Relaxed structures from a DFT study of an N vacancy near the interface of Si3N4 on the polar faces of GaN

They can include metastable forms and reference structures, such as a clean host or a free molecule. Learned potentials proposed many of the starting structures, and made any amorphous part.

A periodic cell (Ga75H21N145Si50, charge -3), relaxed in HSE06:
291
Lattice="11.4786 0 0 -0.4415 11.4701 0 -0.2932 -0.2245 23.9293" pbc="T T T"
H 7.409 10.378 0.014
N 10.097 1.203 0.198
N 0.161 6.637 0.516
N 9.283 4.374 0.625
Ga 0.433 1.863 0.66
N 7.097 1.985 0.833
N 6.277 5.086 0.773
N 10.647 9.664 0.793
N 4.351 11.142 0.799
N 1.755 0.548 0.939
N 4.14 2.76 0.926
N 3.251 5.909 0.937
N 8.444 7.399 0.942
N 5.394 8.174 0.934
N 2.248 8.93 0.858
N 7.508 10.451 1.012
Ga 8.852 2.481 1.163
Ga 1.872 7.065 1.332
Ga 10.297 7.81 1.329
Ga 9.33 11.015 1.263
Ga 6.593 0.305 1.431
Ga 5.9 3.264 1.447
Ga 2.754 4.154 1.385
Ga 11.179 4.318 1.364
Ga 8.019 5.59 1.441
Ga 0.929 10.278 1.41
Ga 3.467 1.016 1.463
Ga 4.934 6.355 1.453
Ga 4.003 9.387 1.508
Ga 7.137 8.662 1.559
N 8.898 2.511 3.245
N 11.089 4.804 3.312
N 1.786 7.116 3.347
N 10.219 7.864 3.308
N 9.319 10.965 3.271
N 6.622 0.215 3.403
N 3.579 0.985 3.427
N 5.791 3.308 3.414
N 2.681 4.038 3.372
N 8.006 5.569 3.375
N 4.944 6.358 3.428
N 4.002 9.393 3.434
N 0.914 10.152 3.38
N 0.467 1.762 3.471
N 7.115 8.643 3.473
Ga 7.13 2.014 3.939
Ga 9.34 4.264 3.947
Ga 3.126 5.834 3.934
Ga 10.625 9.672 3.948
Ga 1.762 0.503 3.958
Ga 10.223 1.269 3.958
Ga 4.008 2.778 3.995
Ga 0.92 3.499 3.984
Ga 6.233 5.068 4.029
Ga 0.044 6.575 3.955
Ga 8.467 7.356 3.997
Ga 2.204 8.88 4.011
Ga 7.562 10.464 3.986
Ga 5.335 8.127 4.061
Ga 4.431 11.192 4.052
N 7.084 1.999 5.933
N 9.291 4.284 5.927
N 3.102 5.825 5.933
N 0.004 6.591 5.939
N 10.597 9.663 5.928
N 1.777 0.461 5.983
N 10.151 1.231 5.972
N 3.981 2.768 5.972
N 0.901 3.542 5.979
N 6.2 5.057 5.979
N 8.419 7.359 5.954
N 5.304 8.122 6.003
N 2.201 8.885 5.973
N 7.529 10.43 5.955
N 4.42 11.177 6.007
Ga 6.635 0.224 6.586
Ga 3.519 0.988 6.604
Ga 0.453 1.746 6.57
Ga 8.837 2.503 6.574
Ga 5.749 3.259 6.57
Ga 2.656 4.046 6.586
Ga 11.056 4.801 6.569
Ga 7.97 5.566 6.552
Ga 4.854 6.319 6.579
Ga 1.777 7.091 6.564
Ga 10.182 7.889 6.574
Ga 7.082 8.643 6.563
Ga 3.96 9.391 6.6
Ga 0.879 10.168 6.6
Ga 9.287 10.928 6.6
N 8.801 2.506 8.542
N 5.716 3.247 8.537
N 11.034 4.802 8.538
N 7.928 5.576 8.499
N 4.831 6.299 8.54
N 1.756 7.094 8.523
N 10.152 7.913 8.54
N 7.043 8.639 8.518
N 3.934 9.368 8.548
N 6.595 0.203 8.56
N 3.499 0.982 8.574
N 0.432 1.739 8.582
N 2.63 4.032 8.559
N 0.856 10.153 8.585
N 9.256 10.913 8.575
Ga 9.249 4.308 9.116
Ga 6.171 5.026 9.14
Ga -0.016 6.608 9.125
Ga 8.378 7.364 9.109
Ga 5.275 8.091 9.123
Ga 1.748 0.455 9.248
Ga 10.133 1.236 9.175
Ga 7.034 1.988 9.18
Ga 3.944 2.763 9.206
Ga 0.876 3.522 9.214
Ga 3.052 5.812 9.187
Ga 2.169 8.865 9.2
Ga 7.484 10.407 9.186
Ga 4.363 11.153 9.165
Ga 10.586 9.684 9.273
N 9.214 4.34 11.043
N 8.354 7.38 11.029
N 10.081 1.242 11.126
N 6.157 4.985 11.098
N 3.012 5.811 11.139
N -0.058 6.638 11.051
N 5.256 8.045 11.063
N 4.297 11.094 11.104
N 1.735 0.43 11.23
N 7.006 1.964 11.156
N 3.916 2.765 11.167
N 0.844 3.533 11.224
N 2.153 8.833 11.161
N 7.437 10.397 11.163
N 10.564 9.742 11.316
Ga 10.972 4.867 11.645
Ga 6.484 0.163 11.729
Ga 8.79 2.562 11.682
Ga 7.886 5.621 11.702
Ga 4.809 6.248 11.693
Ga 10.093 7.899 11.738
Ga 7.003 8.583 11.698
Ga 3.936 9.28 11.727
Ga 3.5 0.965 11.846
Ga 0.376 1.712 11.822
Ga 5.682 3.222 11.779
Ga 1.67 7.057 11.809
Ga 2.614 4.057 11.914
Ga 9.136 11.003 11.859
Ga 0.94 10.115 11.986
H 3.697 1.11 13.428
H 0.246 1.498 13.366
N 8.934 2.939 13.534
N 6.081 0.027 13.562
N 10.77 5.19 13.575
N 8.059 5.749 13.622
N 4.994 6.082 13.589
N 9.942 7.804 13.63
N 6.944 8.255 13.58
N 1.337 7.147 13.724
N 4.021 8.671 13.706
N 2.921 4.279 13.794
N 8.989 -0.005 13.934
N 5.553 3.133 13.884
N 1.545 9.835 13.919
H -0.042 4.53 14.008
H 6.516 3.393 14.118
Si 9.136 4.556 14.074
H 4.228 9.597 14.106
Si 8.349 7.391 14.156
Si 5.448 7.599 14.177
Si -0.275 6.826 14.272
H 0.44 2.631 14.446
Si 4.515 4.646 14.369
Si 2.335 8.35 14.452
H 9.296 10.974 14.483
Si 5.584 1.345 14.614
Si 6.928 11.181 14.642
Si 8.817 1.71 14.703
N 0.527 3.389 15.123
Si 0.862 10.581 15.231
N 7.245 1.379 15.298
Si 2.141 3.913 15.268
N 1.496 0.779 15.541
N 10.627 10.624 15.596
N 9.181 4.285 15.736
N 3.32 2.734 15.838
N 4.62 0.481 15.909
N 10.093 1.817 15.878
N 5.608 7.651 15.879
N 8.373 7.795 15.861
N 6.543 10.169 15.937
N 10.981 6.733 16.008
N 4.634 4.838 16.095
N 2.733 8.061 16.114
Si 10.606 3.437 16.159
Si -0.137 0.756 16.264
Si 2.981 1.186 16.322
H 8.983 5.038 16.383
N 1.885 5.275 16.366
Si 6.955 8.561 16.446
N 1.187 9.954 16.846
Si 9.675 7.47 16.936
Si 4.283 7.94 16.865
Si 5.208 10.87 16.939
Si 4.466 3.352 16.999
H 6.376 2.096 17.137
Si 0.435 5.751 17.149
Si 3.361 5.401 17.212
Si -0.468 10.113 17.222
N 4.15 9.589 17.484
N 11.068 4.185 17.596
Si 2.43 9.159 17.599
N 5.615 2.38 17.75
N -0.216 0.225 17.939
H 6.737 5.791 17.94
N 10.175 8.858 17.882
N 2.55 1.351 17.98
N 9.259 6.316 18.133
N 3.911 6.755 18.057
N 6.942 8.726 18.144
N 6.698 0.107 18.207
N 3.376 3.988 18.169
H 8.812 2.16 18.315
H 1.946 0.636 18.357
N 0.474 6.79 18.545
N 9.617 2.162 18.934
Si 7.223 10.321 18.878
Si 2.72 2.707 19.042
Si 10.077 3.854 19.041
Si 7.797 5.785 18.96
Si 5.737 1.305 19.227
Si 10.244 0.62 19.303
N 2.009 8.902 19.327
Si 10.475 6.456 19.377
N 8.857 10.617 19.394
N 8.442 4.312 19.511
Si 10.008 9.265 19.587
Si 6.383 8.063 19.725
Si 4.103 6.318 19.804
Si 1.46 7.325 19.919
N 4.846 -0.104 20.008
N 4.06 2.291 20.05
N 10.971 4.932 20.06
N 5.148 5.073 20.09
N 1.424 3.019 20.166
N 2.408 5.924 20.188
N 4.747 7.953 20.244
N 7.421 6.845 20.274
N 9.826 7.75 20.294
N 6.528 9.692 20.31
N 6.509 2.435 20.393
N -0.127 9.922 20.513
N 2.033 0.422 20.64
Si 1.143 4.688 20.622
Si 1.621 10.138 20.602
Si 5.119 3.538 20.682
Si 4.649 9.711 20.813
Si 3.706 0.801 20.874
Si 7.819 3.398 20.87
N 10.771 0.897 20.962
H -0.533 10.729 21.003
Si 0.86 1.62 21.19
Si 8.64 7.326 21.469
N 0.625 7.396 21.529
H 0.022 8.212 21.511
N 3.016 9.918 21.717
Si 7.131 9.989 21.905
N 8.195 0.151 22.04
N 9.112 2.89 21.967
N 7.341 4.557 22.146
H 7.381 0.72 22.281
Si 9.563 1.235 22.292
N 0.906 4.86 22.32
N 8.111 8.676 22.331
N 4.862 3.662 22.393
N 9.598 6.02 22.363
N 5.417 10.07 22.41
N 4.06 1.006 22.528
Si -0.107 6.206 22.683
H 5.403 6.287 22.657
N 0.663 2.162 22.765
Si 8.899 4.444 22.831
Si 5.871 4.911 22.924
Si 4.001 10.861 22.975
Si 3.752 2.611 23.114
Si 1.611 3.522 23.145
H 10.335 9.424 23.704
H 5.128 7.996 23.846
H 2.012 8.724 23.767
H 8.085 7.349 23.864

A periodic cell (Ga75H21N145Si50, charge -4, net moment 1 μB), relaxed in HSE06:
291
Lattice="11.4786 0 0 -0.4415 11.4701 0 -0.2932 -0.2245 23.9293" pbc="T T T"
H 7.435 10.37 0.006
N 10.095 1.2 0.195
N 0.163 6.64 0.513
N 9.285 4.37 0.62
Ga 0.432 1.858 0.665
N 7.099 1.984 0.82
N 6.28 5.084 0.77
N 2.257 8.926 0.846
N 10.652 9.662 0.785
N 4.352 11.142 0.795
N 1.761 0.541 0.922
N 4.14 2.761 0.924
N 3.26 5.906 0.922
N 8.449 7.395 0.937
N 5.4 8.171 0.925
N 7.515 10.448 1.005
Ga 8.852 2.478 1.162
Ga 1.879 7.061 1.322
Ga 10.302 7.808 1.325
Ga 9.336 11.012 1.261
Ga 6.598 0.302 1.421
Ga 5.902 3.26 1.442
Ga 2.759 4.155 1.387
Ga 11.182 4.305 1.36
Ga 8.023 5.586 1.437
Ga 0.937 10.273 1.4
Ga 3.47 1.014 1.46
Ga 4.939 6.354 1.451
Ga 4.011 9.385 1.5
Ga 7.142 8.66 1.551
N 8.907 2.504 3.234
N 11.099 4.794 3.3
N 1.8 7.108 3.333
N 10.229 7.855 3.298
N 9.331 10.959 3.261
N 6.633 0.209 3.39
N 3.591 0.98 3.418
N 0.479 1.755 3.443
N 5.802 3.302 3.406
N 2.693 4.034 3.369
N 8.015 5.56 3.366
N 4.955 6.352 3.422
N 4.015 9.387 3.423
N 0.928 10.144 3.367
N 7.124 8.637 3.461
Ga 1.774 0.499 3.95
Ga 7.14 2.007 3.936
Ga 9.349 4.257 3.941
Ga 3.138 5.829 3.937
Ga 0.058 6.564 3.943
Ga 10.638 9.664 3.939
Ga 10.236 1.264 3.95
Ga 4.02 2.772 3.995
Ga 0.931 3.49 3.978
Ga 6.243 5.061 4.028
Ga 8.474 7.348 3.988
Ga 2.22 8.872 4
Ga 7.573 10.458 3.98
Ga 4.443 11.186 4.047
Ga 5.347 8.121 4.058
N 7.098 1.989 5.923
N 9.306 4.273 5.915
N 3.12 5.816 5.927
N 0.026 6.572 5.918
N 8.428 7.345 5.936
N 10.616 9.649 5.91
N 7.544 10.421 5.94
N 1.798 0.456 5.96
N 10.169 1.223 5.953
N 3.999 2.758 5.967
N 0.918 3.53 5.966
N 6.215 5.046 5.974
N 5.322 8.113 5.996
N 2.226 8.871 5.953
N 4.439 11.168 5.997
Ga 10.197 7.866 6.547
Ga 6.654 0.214 6.589
Ga 3.538 0.977 6.604
Ga 0.471 1.734 6.567
Ga 8.852 2.491 6.571
Ga 5.768 3.248 6.575
Ga 2.672 4.036 6.584
Ga 11.071 4.786 6.565
Ga 7.987 5.553 6.553
Ga 4.872 6.312 6.582
Ga 1.793 7.081 6.559
Ga 7.101 8.636 6.563
Ga 3.98 9.383 6.601
Ga 0.906 10.158 6.574
Ga 9.305 10.918 6.589
N 8.817 2.491 8.527
N 5.736 3.235 8.537
N 11.048 4.779 8.527
N 7.947 5.557 8.496
N 4.851 6.292 8.537
N 1.775 7.082 8.513
N 10.169 7.867 8.49
N 7.069 8.63 8.51
N 3.962 9.36 8.545
N 0.903 10.143 8.534
N 9.287 10.895 8.547
N 6.622 0.194 8.554
N 3.526 0.969 8.569
N 0.458 1.724 8.561
N 2.649 4.022 8.55
Ga 9.265 4.283 9.128
Ga 6.189 5.016 9.143
Ga 0.001 6.585 9.119
Ga 8.4 7.35 9.102
Ga 5.304 8.086 9.128
Ga 1.769 0.437 9.236
Ga 10.155 1.219 9.173
Ga 7.058 1.974 9.195
Ga 3.962 2.752 9.206
Ga 0.893 3.505 9.211
Ga 3.071 5.803 9.186
Ga 2.194 8.856 9.198
Ga 10.633 9.638 9.2
Ga 7.52 10.402 9.204
Ga 4.396 11.144 9.178
N -0.033 6.594 11.04
N 8.37 7.363 11.018
N 10.111 1.239 11.099
N 9.224 4.313 11.057
N 6.17 4.98 11.097
N 3.033 5.802 11.135
N 5.286 8.042 11.063
N 10.676 9.624 11.144
N 4.335 11.092 11.118
N 1.759 0.416 11.213
N 7.023 1.957 11.167
N 3.93 2.757 11.162
N 0.865 3.52 11.207
N 2.192 8.819 11.155
N 7.482 10.4 11.162
Ga 10.986 4.839 11.646
Ga 8.817 2.519 11.722
Ga 7.903 5.612 11.702
Ga 4.828 6.249 11.689
Ga 10.121 7.879 11.706
Ga 7.04 8.6 11.697
Ga 3.964 9.277 11.725
Ga 6.538 0.151 11.772
Ga 3.518 0.953 11.839
Ga 0.388 1.69 11.814
Ga 5.696 3.216 11.78
Ga 1.685 7.048 11.801
Ga 2.622 4.047 11.905
Ga 9.303 10.917 11.9
Ga 0.937 10.094 11.956
H 3.693 1.136 13.431
H 0.308 1.571 13.364
N 6.048 0.073 13.598
N 8.897 2.942 13.578
N 10.767 5.185 13.576
N 8.056 5.762 13.624
N 4.978 6.096 13.59
N 9.946 7.8 13.609
N 6.937 8.255 13.578
N 1.338 7.152 13.718
N 4.02 8.684 13.71
N 2.899 4.287 13.792
N 5.513 3.165 13.864
N 1.531 9.843 13.923
H -0.051 4.527 14.017
H 6.477 3.401 14.121
Si 9.123 4.564 14.08
Si 8.35 7.409 14.145
H 4.228 9.613 14.106
N 8.872 0.105 14.163
Si 5.443 7.609 14.176
Si -0.277 6.829 14.261
Si 4.495 4.66 14.36
Si 2.326 8.364 14.448
H 0.412 2.645 14.453
H 9.216 11.024 14.535
Si 5.497 1.383 14.624
Si 6.855 11.265 14.74
Si 8.733 1.753 14.806
N 0.509 3.395 15.14
Si 0.829 10.595 15.224
Si 2.123 3.918 15.265
N 7.115 1.477 15.381
N 1.451 0.794 15.552
N 10.604 10.63 15.622
N 9.176 4.319 15.748
N 3.301 2.731 15.839
N 4.552 0.47 15.932
N 5.596 7.654 15.884
N 8.365 7.828 15.856
N 10.051 1.856 15.958
N 10.973 6.75 16.006
N 6.467 10.181 15.968
N 4.612 4.837 16.093
N 2.72 8.069 16.115
Si 10.594 3.462 16.177
Si -0.182 0.767 16.277
Si 2.936 1.188 16.335
H 8.977 5.075 16.389
N 1.87 5.284 16.364
Si 6.934 8.581 16.443
N 1.179 9.972 16.85
Si 9.664 7.492 16.93
Si 4.268 7.945 16.867
Si 4.442 3.353 17.001
Si 5.152 10.873 16.96
H 6.326 2.084 17.124
Si 0.423 5.768 17.148
Si 3.345 5.405 17.208
Si -0.473 10.126 17.234
N 4.125 9.58 17.517
N 11.06 4.209 17.612
Si 2.409 9.161 17.6
N 5.583 2.378 17.76
H 6.723 5.799 17.943
N 10.171 8.867 17.893
N -0.228 0.232 17.961
N 2.508 1.366 17.993
N 9.245 6.336 18.131
N 3.895 6.756 18.059
N 6.936 8.729 18.148
N 6.671 0.11 18.22
N 3.355 3.997 18.172
H 8.845 2.17 18.289
H 1.875 0.669 18.357
N 0.464 6.8 18.55
Si 7.205 10.327 18.878
N 9.605 2.173 18.963
Si 2.696 2.719 19.047
Si 7.789 5.797 18.957
Si 10.071 3.866 19.051
Si 5.725 1.311 19.227
Si 10.231 0.626 19.315
N 1.988 8.908 19.334
Si 10.463 6.47 19.373
N 8.838 10.624 19.404
N 8.432 4.325 19.511
Si 9.994 9.274 19.593
Si 6.369 8.069 19.723
Si 4.088 6.323 19.801
Si 1.446 7.333 19.923
N 4.826 -0.094 20.013
N 4.033 2.306 20.061
N 10.956 4.949 20.071
N 5.133 5.08 20.094
N 1.401 3.028 20.173
N 2.394 5.931 20.195
N 4.734 7.956 20.246
N 7.407 6.852 20.276
N 9.814 7.758 20.3
N 6.509 9.697 20.311
N 6.493 2.443 20.394
N -0.144 9.927 20.528
Si 1.129 4.698 20.626
Si 1.604 10.144 20.607
N 2.016 0.428 20.651
Si 5.104 3.544 20.682
Si 4.633 9.716 20.81
Si 3.687 0.812 20.875
Si 7.809 3.403 20.864
N 10.758 0.899 20.975
H -0.549 10.734 21.018
Si 0.846 1.627 21.197
Si 8.627 7.331 21.469
N 0.613 7.402 21.535
H 0.01 8.219 21.517
N 3.001 9.92 21.72
Si 7.114 9.994 21.903
N 8.178 0.156 22.044
N 9.101 2.892 21.965
N 7.334 4.561 22.143
H 7.366 0.724 22.29
Si 9.549 1.237 22.295
N 0.896 4.865 22.325
N 8.095 8.682 22.331
N 4.856 3.666 22.395
N 9.587 6.026 22.367
N 5.403 10.073 22.408
N 4.049 1.01 22.53
Si -0.117 6.211 22.684
H 5.396 6.289 22.659
N 0.657 2.17 22.772
Si 8.892 4.446 22.828
Si 5.866 4.913 22.923
Si 3.989 10.864 22.972
Si 3.745 2.615 23.114
Si 1.604 3.529 23.15
H 10.339 9.422 23.695
H 5.133 7.99 23.836
H 2.021 8.72 23.755
H 8.09 7.341 23.859
